Relaxed structures from a DFT study of Hf(NMe2)4 adsorbed on bare Re(0001)

They can include metastable forms and reference structures, such as a clean host or a free molecule. Learned potentials proposed many of the starting structures, and made any amorphous part.

A slab (C8H24HfN4Re64), relaxed in r2SCAN+rVV10 with the first 32 atoms held:
101
Lattice="11.0061 0 0 -5.503 9.5315 0 0 0 31" pbc="T T F"
Re 0 1.589 5
Re 2.752 1.589 5
Re 5.503 1.589 5
Re 8.255 1.589 5
Re -1.376 3.971 5
Re 1.376 3.971 5
Re 4.127 3.971 5
Re 6.879 3.971 5
Re -2.752 6.354 5
Re 0 6.354 5
Re 2.752 6.354 5
Re 5.503 6.354 5
Re -4.127 8.737 5
Re -1.376 8.737 5
Re 1.376 8.737 5
Re 4.127 8.737 5
Re 1.376 0.794 7.226
Re 4.127 0.794 7.226
Re 6.879 0.794 7.226
Re 9.63 0.794 7.226
Re 0 3.177 7.226
Re 2.752 3.177 7.226
Re 5.503 3.177 7.226
Re 8.255 3.177 7.226
Re -1.376 5.56 7.226
Re 1.376 5.56 7.226
Re 4.127 5.56 7.226
Re 6.879 5.56 7.226
Re -2.752 7.943 7.226
Re 0 7.943 7.226
Re 2.752 7.943 7.226
Re 5.503 7.943 7.226
Re 0.012 1.584 9.521
Re 2.735 1.584 9.522
Re 5.505 1.594 9.496
Re 8.247 1.593 9.495
Re -1.376 3.974 9.496
Re 1.375 3.977 9.519
Re 4.123 3.974 9.504
Re 6.876 3.967 9.498
Re -2.753 6.371 9.524
Re 0.001 6.355 9.522
Re 2.748 6.353 9.521
Re 5.5 6.369 9.522
Re -1.392 8.729 9.526
Re 1.374 8.736 9.498
Re 4.138 8.73 9.522
Re -4.132 8.738 9.608
Re 4.13 0.797 11.554
Re 6.877 0.814 11.589
Re 9.627 0.802 11.557
Re -0.019 3.199 11.579
Re 2.769 3.193 11.587
Re 5.517 3.169 11.598
Re 8.24 3.17 11.595
Re -1.366 5.533 11.582
Re 4.125 5.535 11.586
Re 1.377 5.557 11.605
Re 6.884 5.555 11.557
Re 0.023 7.948 11.585
Re 2.728 7.95 11.582
Re 1.373 0.868 11.748
Re 5.444 7.91 11.745
Re -2.687 7.904 11.752
H 4.11 5.74 13.927
H -0.169 7.818 13.933
H 2.898 7.821 13.903
N 1.386 1.311 14.009
H 2.554 3.088 13.953
N -2.292 7.696 14.01
N 5.018 7.664 14.033
H 0.115 3.015 14.106
H -1.445 5.747 14.109
H 3.484 1.601 14.222
H 5.859 5.719 14.231
Hf -4.149 8.724 14.248
H -0.989 9.369 14.21
H 3.738 9.355 14.218
H -0.719 1.47 14.273
H -3.199 5.791 14.283
C -1.034 8.305 14.442
C 3.759 8.289 14.437
C 0.199 1.995 14.534
C 2.539 2.093 14.454
C -2.286 6.327 14.539
C 4.943 6.264 14.452
H 2.487 2.297 15.533
H 4.722 6.176 15.525
H 3.559 8.138 15.507
H -0.869 8.157 15.518
H 0.261 2.095 15.627
H -2.164 6.334 15.631
H 3.14 0.202 16.289
N -4.207 8.693 16.329
H 5.023 7.703 16.857
C -3.086 9.324 17
C 5.882 8.184 17.32
H 2.091 0.625 17.644
H -2.541 8.614 17.643
H 6.365 7.442 17.977
H 5.504 8.986 17.973

A slab (C8H24HfN4Re64), relaxed in r2SCAN+rVV10 with the first 32 atoms held:
101
Lattice="11.0061 0 0 -5.503 9.5315 0 0 0 31" pbc="T T F"
Re 0 1.589 5
Re 2.752 1.589 5
Re 5.503 1.589 5
Re 8.255 1.589 5
Re -1.376 3.971 5
Re 1.376 3.971 5
Re 4.127 3.971 5
Re 6.879 3.971 5
Re -2.752 6.354 5
Re 0 6.354 5
Re 2.752 6.354 5
Re 5.503 6.354 5
Re -4.127 8.737 5
Re -1.376 8.737 5
Re 1.376 8.737 5
Re 4.127 8.737 5
Re 1.376 0.794 7.226
Re 4.127 0.794 7.226
Re 6.879 0.794 7.226
Re 9.63 0.794 7.226
Re 0 3.177 7.226
Re 2.752 3.177 7.226
Re 5.503 3.177 7.226
Re 8.255 3.177 7.226
Re -1.376 5.56 7.226
Re 1.376 5.56 7.226
Re 4.127 5.56 7.226
Re 6.879 5.56 7.226
Re -2.752 7.943 7.226
Re 0 7.943 7.226
Re 2.752 7.943 7.226
Re 5.503 7.943 7.226
Re -0.004 1.574 9.483
Re 2.749 1.621 9.546
Re 5.501 1.589 9.523
Re 8.246 1.585 9.516
Re -1.388 3.989 9.516
Re 1.376 3.97 9.52
Re 4.101 3.96 9.545
Re 6.872 3.964 9.499
Re -0.023 6.353 9.514
Re 2.763 6.363 9.483
Re 5.51 6.353 9.5
Re -4.124 8.733 9.5
Re -1.373 8.745 9.497
Re 1.374 8.745 9.513
Re 4.13 8.734 9.526
Re -2.733 6.342 9.555
Re 1.378 0.791 11.582
Re 4.129 0.788 11.591
Re 6.876 0.795 11.616
Re 9.641 0.8 11.599
Re -0.024 3.137 11.566
Re 5.506 3.178 11.595
Re 8.247 3.167 11.586
Re 1.41 5.593 11.562
Re 4.131 5.56 11.584
Re 6.874 5.563 11.592
Re -2.759 7.944 11.589
Re 2.754 7.934 11.598
Re 5.509 7.938 11.612
Re 0.004 7.954 11.58
Re 2.703 3.204 11.842
Re -1.309 5.527 11.822
N 2.709 3.143 13.995
N -1.348 5.559 13.994
H 1.652 7.463 14.145
H 1.817 1.224 14.178
H -0.327 1.297 14.23
H 8.452 3.827 14.239
Hf 0.671 4.377 14.201
H 7.552 5.367 14.22
H -0.508 7.5 14.2
H 3.584 1.235 14.341
H 4.815 3.308 14.253
H 3.93 4.856 14.291
H -2.273 7.441 14.343
C 2.661 1.797 14.573
C 3.883 3.803 14.584
C -2.52 4.875 14.553
C -1.338 6.902 14.582
C 1.963 7.138 15.142
C -0.608 1.641 15.229
H 3.057 7.259 15.191
H 9.304 1.54 15.307
N -0.197 3.012 15.448
N 1.576 5.766 15.392
H -2.506 4.911 15.649
H 2.555 1.847 15.668
H 3.852 3.743 15.68
H -1.245 6.847 15.677
H 1.516 7.826 15.877
H -0.156 0.96 15.967
C 2.012 5.373 16.722
C -0.61 3.439 16.774
H -1.677 3.233 16.934
H 1.861 4.306 16.898
H -0.458 4.512 16.919
H 3.083 5.58 16.858
H 1.472 5.926 17.506
H -0.055 2.909 17.562

A slab (C8H24HfN4Re64), relaxed in rev-vdW-DF2 with the first 32 atoms held:
101
Lattice="11.06 0 0 -5.53 9.5782 0 0 0 31.1519" pbc="T T F"
Re 0 1.597 5.024
Re 2.765 1.597 5.024
Re 5.53 1.597 5.024
Re 8.295 1.597 5.024
Re -1.383 3.99 5.024
Re 1.383 3.99 5.024
Re 4.147 3.99 5.024
Re 6.913 3.99 5.024
Re -2.766 6.385 5.024
Re 0 6.385 5.024
Re 2.766 6.385 5.024
Re 5.53 6.385 5.024
Re -4.147 8.78 5.024
Re -1.383 8.78 5.024
Re 1.383 8.78 5.024
Re 4.147 8.78 5.024
Re 1.383 0.798 7.261
Re 4.147 0.798 7.261
Re 6.913 0.798 7.261
Re 9.677 0.798 7.261
Re 0 3.193 7.261
Re 2.765 3.193 7.261
Re 5.53 3.193 7.261
Re 8.295 3.193 7.261
Re -1.383 5.587 7.261
Re 1.383 5.587 7.261
Re 4.147 5.587 7.261
Re 6.913 5.587 7.261
Re -2.766 7.982 7.261
Re 0 7.982 7.261
Re 2.765 7.982 7.261
Re 5.53 7.982 7.261
Re -0.002 1.598 9.54
Re 2.766 1.601 9.545
Re 5.527 1.601 9.548
Re 8.293 1.597 9.541
Re 1.381 3.993 9.549
Re 6.907 3.991 9.548
Re 2.762 6.386 9.549
Re 5.526 6.382 9.545
Re 4.145 8.78 9.54
Re -1.385 4.008 9.564
Re 4.145 3.992 9.561
Re -2.747 6.398 9.61
Re -0.024 6.399 9.61
Re -4.134 8.772 9.565
Re -1.384 8.758 9.61
Re 1.367 8.774 9.563
Re 1.374 0.819 11.631
Re 4.153 0.832 11.623
Re 6.925 0.822 11.636
Re 9.674 0.8 11.647
Re 0.008 3.174 11.634
Re 8.281 3.17 11.636
Re 1.412 5.57 11.626
Re 6.886 5.565 11.623
Re 2.786 7.984 11.634
Re 5.508 7.978 11.631
Re 2.775 3.197 11.651
Re 5.525 3.196 11.662
Re 4.149 5.576 11.651
Re -1.386 5.521 11.793
Re -2.821 8.014 11.796
Re 0.056 8.018 11.793
H 1.347 0.605 13.971
H -0.215 3.285 14.008
H 2.579 8.119 14.007
H 5.681 8.109 13.971
N -1.379 5.073 14.071
N 0.449 8.234 14.07
N -3.251 8.264 14.097
H 6.847 0.604 14.191
H 8.425 3.349 14.188
H 1.756 6.551 14.249
H 3.113 0.648 14.251
H 5.076 0.578 14.312
H 0.732 4.78 14.253
H 7.565 4.897 14.31
H 6.528 6.56 14.26
Hf -1.406 7.198 14.296
C 2.199 0.093 14.497
C -0.218 4.291 14.507
C 1.705 7.618 14.505
C 6.551 7.631 14.499
C 5.982 0.027 14.599
C 8.493 4.386 14.598
H 1.992 0.199 15.58
H -0.253 4.094 15.596
H 1.859 7.744 15.594
H 6.355 7.763 15.581
H 6.069 0.019 15.704
H 8.543 4.312 15.703
H 0.403 6.152 16.408
N -1.44 7.216 16.395
H -3.221 8.246 16.889
C -0.337 6.581 17.099
C -2.367 7.754 17.369
H -0.689 5.756 17.755
H 0.203 7.299 17.753
H -2.769 6.96 18.034
H -1.879 8.502 18.03

A slab (C8H24HfN4Re64), relaxed in vdW-DF2 with the first 32 atoms held:
101
Lattice="11.3362 0 0 -5.6681 9.8175 0 0 0 31.93" pbc="T T F"
Re 0 1.637 5.15
Re 2.835 1.637 5.15
Re 5.668 1.637 5.15
Re 8.503 1.637 5.15
Re -1.417 4.09 5.15
Re 1.417 4.09 5.15
Re 4.251 4.09 5.15
Re 7.085 4.09 5.15
Re -2.835 6.545 5.15
Re 0 6.545 5.15
Re 2.835 6.545 5.15
Re 5.668 6.545 5.15
Re -4.251 8.999 5.15
Re -1.417 8.999 5.15
Re 1.417 8.999 5.15
Re 4.251 8.999 5.15
Re 1.417 0.818 7.443
Re 4.251 0.818 7.443
Re 7.085 0.818 7.443
Re 9.919 0.818 7.443
Re 0 3.272 7.443
Re 2.835 3.272 7.443
Re 5.668 3.272 7.443
Re 8.503 3.272 7.443
Re -1.417 5.727 7.443
Re 1.417 5.727 7.443
Re 4.251 5.727 7.443
Re 7.085 5.727 7.443
Re -2.835 8.181 7.443
Re 0 8.181 7.443
Re 2.835 8.181 7.443
Re 5.668 8.181 7.443
Re -0.002 1.637 9.775
Re 2.837 1.639 9.784
Re 5.664 1.64 9.788
Re 8.5 1.637 9.777
Re -1.419 4.114 9.808
Re 1.417 4.093 9.788
Re 4.249 4.091 9.805
Re 7.08 4.091 9.788
Re 2.831 6.543 9.788
Re 5.666 6.54 9.784
Re -4.233 8.988 9.804
Re 1.395 8.989 9.808
Re 4.249 9 9.775
Re -2.811 6.558 9.875
Re -0.029 6.561 9.878
Re -1.417 8.972 9.875
Re 1.407 0.837 11.912
Re 7.101 0.842 11.919
Re 9.918 0.818 11.938
Re 4.255 0.851 11.918
Re 0.011 3.248 11.914
Re 8.488 3.246 11.918
Re 2.84 3.273 11.941
Re 1.447 5.709 11.922
Re 4.253 5.721 11.941
Re 7.058 5.706 11.918
Re 2.86 8.183 11.914
Re 5.646 8.18 11.912
Re 5.666 3.273 11.951
Re -1.42 5.648 12.117
Re -2.897 8.216 12.1
Re 0.066 8.222 12.118
H 1.449 0.567 14.578
H -0.236 3.438 14.571
N -1.426 5.218 14.552
H 2.567 8.292 14.579
H 5.898 8.272 14.582
N 0.431 8.436 14.551
N -3.305 8.45 14.654
H 3.198 0.598 14.803
H 5.207 0.555 14.782
H 6.966 0.568 14.757
H 8.656 3.491 14.756
H 0.689 4.929 14.768
H 7.787 5.021 14.778
H 1.735 6.747 14.766
H 6.748 6.742 14.808
Hf -1.446 7.375 14.776
C -0.249 4.44 15.03
C 1.69 7.802 15.032
C 6.088 0.004 15.105
C 2.292 0.059 15.071
C 8.704 4.534 15.104
C 6.762 7.797 15.074
H -0.29 4.299 16.117
H 1.786 7.904 16.12
H 2.137 0.148 16.154
H -2.6 4.53 16.202
H 6.609 7.888 16.158
H 0.441 9.793 16.204
N -1.402 7.347 16.912
H 0.441 6.268 16.976
H -3.182 8.393 17.422
C -0.299 6.701 17.648
C -2.34 7.901 17.898
H -0.669 5.891 18.297
H 0.225 7.42 18.298
H -2.742 7.114 18.557
H -1.846 8.64 18.55

A slab (Re64), relaxed in rev-vdW-DF2 with the first 32 atoms held:
64
Lattice="11.06 0 0 -5.53 9.5782 0 0 0 31.1519" pbc="T T F"
Re 0 1.597 5.024
Re 2.765 1.597 5.024
Re 5.53 1.597 5.024
Re 8.295 1.597 5.024
Re -1.383 3.99 5.024
Re 1.383 3.99 5.024
Re 4.147 3.99 5.024
Re 6.913 3.99 5.024
Re -2.766 6.385 5.024
Re 0 6.385 5.024
Re 2.766 6.385 5.024
Re 5.53 6.385 5.024
Re -4.147 8.78 5.024
Re -1.383 8.78 5.024
Re 1.383 8.78 5.024
Re 4.147 8.78 5.024
Re 1.383 0.798 7.261
Re 4.147 0.798 7.261
Re 6.913 0.798 7.261
Re 9.677 0.798 7.261
Re 0 3.193 7.261
Re 2.765 3.193 7.261
Re 5.53 3.193 7.261
Re 8.295 3.193 7.261
Re -1.383 5.587 7.261
Re 1.383 5.587 7.261
Re 4.147 5.587 7.261
Re 6.913 5.587 7.261
Re -2.766 7.982 7.261
Re 0 7.982 7.261
Re 2.765 7.982 7.261
Re 5.53 7.982 7.261
Re -0.001 1.597 9.561
Re 2.764 1.597 9.561
Re 5.529 1.597 9.561
Re 8.294 1.597 9.561
Re -1.384 3.991 9.561
Re 1.381 3.991 9.561
Re 4.146 3.991 9.561
Re 6.911 3.991 9.561
Re -2.766 6.386 9.561
Re -0.001 6.386 9.561
Re 2.764 6.386 9.561
Re 5.529 6.386 9.561
Re -4.149 8.781 9.561
Re -1.384 8.781 9.561
Re 1.381 8.781 9.561
Re 4.146 8.781 9.561
Re 1.385 0.796 11.662
Re 4.15 0.796 11.662
Re 6.915 0.796 11.662
Re 9.68 0.796 11.662
Re 0.003 3.191 11.662
Re 2.768 3.191 11.662
Re 5.533 3.191 11.662
Re 8.298 3.191 11.662
Re -1.38 5.586 11.662
Re 1.385 5.586 11.662
Re 4.15 5.586 11.662
Re 6.915 5.586 11.662
Re -2.762 7.98 11.662
Re 0.003 7.98 11.662
Re 2.768 7.98 11.662
Re 5.533 7.98 11.662

A slab (Re64), relaxed in vdW-DF2 with the first 32 atoms held:
64
Lattice="11.3362 0 0 -5.6681 9.8175 0 0 0 31.93" pbc="T T F"
Re 0 1.637 5.15
Re 2.835 1.637 5.15
Re 5.668 1.637 5.15
Re 8.503 1.637 5.15
Re -1.417 4.09 5.15
Re 1.417 4.09 5.15
Re 4.251 4.09 5.15
Re 7.085 4.09 5.15
Re -2.835 6.545 5.15
Re 0 6.545 5.15
Re 2.835 6.545 5.15
Re 5.668 6.545 5.15
Re -4.251 8.999 5.15
Re -1.417 8.999 5.15
Re 1.417 8.999 5.15
Re 4.251 8.999 5.15
Re 1.417 0.818 7.443
Re 4.251 0.818 7.443
Re 7.085 0.818 7.443
Re 9.919 0.818 7.443
Re 0 3.272 7.443
Re 2.835 3.272 7.443
Re 5.668 3.272 7.443
Re 8.503 3.272 7.443
Re -1.417 5.727 7.443
Re 1.417 5.727 7.443
Re 4.251 5.727 7.443
Re 7.085 5.727 7.443
Re -2.835 8.181 7.443
Re 0 8.181 7.443
Re 2.835 8.181 7.443
Re 5.668 8.181 7.443
Re -0.001 1.637 9.806
Re 2.833 1.637 9.806
Re 5.667 1.637 9.806
Re 8.501 1.637 9.806
Re -1.418 4.091 9.806
Re 1.416 4.091 9.806
Re 4.25 4.091 9.806
Re 7.084 4.091 9.806
Re -2.835 6.546 9.806
Re -0.001 6.546 9.806
Re 2.833 6.546 9.806
Re 5.667 6.546 9.806
Re -4.253 9 9.806
Re -1.418 9 9.806
Re 1.416 9 9.806
Re 4.25 9 9.806
Re 1.42 0.816 11.955
Re 4.254 0.816 11.955
Re 7.088 0.816 11.955
Re 9.922 0.816 11.955
Re 0.003 3.271 11.955
Re 2.837 3.271 11.955
Re 5.671 3.271 11.955
Re 8.505 3.271 11.955
Re -1.414 5.725 11.955
Re 1.42 5.725 11.955
Re 4.254 5.725 11.955
Re 7.088 5.725 11.955
Re -2.831 8.18 11.955
Re 0.003 8.18 11.955
Re 2.837 8.18 11.955
Re 5.671 8.18 11.955
